Relaxed structures from a DFT study of one impact of a neutral 35 eV Ar atom on Mo(110), with half a layer of O in threefold hollows (2×1); incident along the normal, aimed at a point 0.1 Å from the highest atom, on a line that passes 0.10 Å from O 1.1 Å above the top and 1.65 Å from Mo at the top

They can include metastable forms, forms that only their symmetry keeps from distorting, and reference structures, such as a clean host or a free molecule. Many lattices were held, and may come from another functional. Learned potentials proposed many of the starting structures, and made any amorphous part.

A slab after an impact (130 Mo and 13 O atoms), relaxed in r2SCAN with the first 26 atoms held:
143
Lattice="-9.076 10.2683 0 -6.3532 -12.8354 0 0 0 24" pbc="T T F"
Mo -9.076 -8.985 2
Mo -6.353 -8.985 2
Mo -9.984 -6.418 2
Mo -7.261 -6.418 2
Mo -4.538 -6.418 2
Mo -13.614 -3.851 2
Mo -10.891 -3.851 2
Mo -8.168 -3.851 2
Mo -5.446 -3.851 2
Mo -2.723 -3.851 2
Mo -14.522 -1.284 2
Mo -11.799 -1.284 2
Mo -9.076 -1.284 2
Mo -6.353 -1.284 2
Mo -3.63 -1.284 2
Mo -0.908 -1.284 2
Mo -12.706 1.284 2
Mo -9.984 1.284 2
Mo -7.261 1.283 2
Mo -4.538 1.283 2
Mo -1.815 1.283 2
Mo -10.891 3.851 2
Mo -8.168 3.851 2
Mo -5.446 3.851 2
Mo -9.076 6.418 2
Mo -6.353 6.418 2
Mo -7.26 -10.271 4.12
Mo -8.167 -7.705 4.113
Mo -5.445 -7.705 4.121
Mo -11.794 -5.134 4.121
Mo -9.077 -5.131 4.12
Mo -6.356 -5.142 4.122
Mo -3.631 -5.137 4.113
Mo -15.425 -2.566 4.115
Mo -12.704 -2.57 4.128
Mo -9.982 -2.561 4.122
Mo -7.26 -2.569 4.125
Mo -4.545 -2.571 4.109
Mo -1.818 -2.575 4.119
Mo -13.606 -0.006 4.124
Mo -10.889 -0.001 4.123
Mo -8.166 -0.002 4.124
Mo -5.444 0.003 4.118
Mo -2.722 -0.004 4.124
Mo -11.8 2.563 4.117
Mo -9.076 2.561 4.119
Mo -6.352 2.571 4.116
Mo -3.631 2.565 4.12
Mo -9.985 5.124 4.122
Mo -7.265 5.134 4.113
Mo -4.539 5.131 4.121
Mo -8.169 7.699 4.113
Mo -9.072 -8.994 6.374
Mo -6.358 -8.976 6.366
Mo -9.969 -6.435 6.354
Mo -7.27 -6.406 6.367
Mo -4.541 -6.433 6.364
Mo -10.888 -3.859 6.374
Mo -5.441 -3.86 6.364
Mo -13.617 -3.832 6.362
Mo -8.173 -3.839 6.365
Mo -2.743 -3.85 6.355
Mo -14.531 -1.275 6.369
Mo -11.808 -1.297 6.396
Mo -9.087 -1.284 6.375
Mo -6.349 -1.293 6.367
Mo -3.636 -1.276 6.371
Mo -0.918 -1.299 6.359
Mo -12.709 1.273 6.366
Mo -9.992 1.286 6.364
Mo -7.26 1.27 6.366
Mo -4.542 1.297 6.361
Mo -1.821 1.276 6.354
Mo -8.165 3.836 6.369
Mo -10.904 3.859 6.359
Mo -5.448 3.855 6.367
Mo -9.078 6.409 6.367
Mo -6.363 6.425 6.369
Mo -11.735 -5.156 8.529
Mo -7.289 -10.257 8.632
Mo -8.181 -7.682 8.636
Mo -5.467 -7.683 8.586
Mo -9.075 -5.12 8.635
Mo -6.369 -5.116 8.588
Mo -3.636 -5.127 8.632
Mo -12.755 -2.568 8.622
Mo -4.539 -2.563 8.636
Mo -1.8 -2.558 8.596
Mo -7.268 -2.547 8.593
Mo -13.633 0.001 8.612
Mo -10.894 0.019 8.637
Mo -8.178 0.016 8.579
Mo -5.453 0.014 8.635
Mo -2.757 0.008 8.57
Mo -0.059 0.036 8.574
Mo -11.817 2.574 8.634
Mo -9.087 2.581 8.586
Mo -6.359 2.58 8.643
Mo -3.639 2.584 8.61
Mo -10.013 5.124 8.568
Mo -7.276 5.143 8.624
Mo -4.572 5.148 8.59
Mo -8.237 7.673 8.589
Mo -9.986 -2.547 8.661
O -13.112 -4.464 9.977
Mo -0.889 -1.241 10.697
Mo -8.269 3.958 10.744
Mo -6.326 -8.984 10.847
Mo -9.204 -8.893 10.787
Mo -7.246 -6.456 10.834
Mo -10.127 -6.368 10.793
Mo -4.633 -6.337 10.791
Mo -2.68 -3.924 10.833
Mo -5.553 -3.787 10.779
Mo -14.468 -1.306 10.808
Mo -9.043 -1.328 10.836
Mo -3.558 -1.326 10.836
Mo -6.446 -1.165 10.767
Mo -9.934 1.257 10.84
Mo -7.331 1.33 10.796
Mo -4.484 1.261 10.842
Mo -1.818 1.269 10.801
Mo -12.802 1.382 10.772
Mo -10.85 3.807 10.848
Mo -9.237 6.426 10.827
Mo -8.138 -3.897 10.851
Mo -11.837 -1.139 10.861
Mo -5.431 3.852 10.868
Mo -6.287 6.487 10.866
Mo -11.099 -3.635 10.963
Mo -13.461 -3.387 11.661
O -8.724 -5.53 11.944
O -8.563 8.002 11.926
O -6.797 -10.643 11.956
O -7.771 -8.083 11.968
O -3.226 -5.528 11.979
O -9.585 -2.974 11.997
O -4.118 -2.968 11.953
O -4.974 -0.386 11.954
O -10.412 -0.336 12.014
O -11.353 2.194 11.973
O -5.941 2.228 11.972
O -6.854 4.953 11.954
